- As4 C1 Ni48 Si12 (space group R-3m, #166), no spin: DFT (r2SCAN) heat of formation -0.32 eV per atom
- Hf1 Se12 Tc1 Ti1 Zr3 (space group P1, #1): r²SCAN+rVV10 heat of formation -1.30 eV per atom
- Nb4 O16 Sn3 (space group C2/m, #12): hybrid DFT (HSE06) heat of formation -2.27 eV per atom
- Cu2BeSnS4 (space group I-4): DFT (r2SCAN) heat of formation -0.63 eV per atom
- Sc15VRu8OsPt7 (space group Cm): DFT (r2SCAN) heat of formation -0.92 eV per atom
- Ga4 Ge3 O12 (space group Pnma, #62): hybrid DFT (HSE06) heat of formation -1.72 eV per atom
- As3 Bi1 Ga6 Ge2 (space group Cm, #8): DFT (r2SCAN) heat of formation -0.14 eV per atom
- Ge1 V1 Zr1 (space group I4/mmm, #139): DFT (r2SCAN) heat of formation -0.76 eV per atom